First-principles data

| crystal | space group | case | method | remark | result |
|---|---|---|---|---|---|
| baddeleyite-type HfO2 | - | N–N defect pair (N_O–N_O), charge -1, spin 1/2, on the O site with 4 Hf at a mean 2.20 Å and the O site with 4 Hf at a mean 2.20 Å, about Ci symmetry, nucleus: O with 3 Hf at 2.04 to 2.12 Å, 4.29 Å from the atom with the most spin, mean of 2 alike | r²SCAN on HSE06 geometries | this charge is never the stable one | ¹⁷O quadrupole coupling constant -0.70 MHz; Voronoi spin population of the atom 0.005 electrons |
| quartz (SiO2) | P3221, no. 154 | Nb dopant on a Si site, charge -1, spin 1, about C2 symmetry, nucleus: O with 1 Si at 1.58 Å and 1 Nb at 1.97 Å, 1.97 Å from the atom with the most spin, mean of 2 alike | r²SCAN on HSE06 geometries | - | ¹⁷O quadrupole coupling constant -2.48 MHz; Voronoi spin population of the atom 0.083 electrons |
| alpha-Al2O3 | R-3c | Ge on Al's site next to a vacancy of O, charge 0, spin 1/2, about C1 symmetry, nucleus: O with 3 Al at 1.84 to 1.97 Å and 1 Ge at 1.95 Å, 1.95 Å from the atom with the most spin | HSE06 | the sign means little, as η is near 1 | ¹⁷O quadrupole coupling constant 2.31 MHz; asymmetry parameter of the electric-field-gradient (EFG) tensor 0.94 |
| monoclinic InGaZnO4 | P2/m, no. 10 | P dopant on an O site, Ga and Zn ordered in rows, charge 0, spin 1/2, on the O site with 2 Ga and 2 Zn at a mean 2.03 Å, about Cs symmetry, nucleus: O with 1 Ga at 1.84 Å and 2 Zn at 1.95 to 1.98 Å, 2.87 Å from the atom with the most spin, mean of 2 alike | r²SCAN on HSE06 geometries | this charge is never the stable one | ¹⁷O quadrupole coupling constant 4.66 MHz; Voronoi spin population of the atom 0.079 electrons |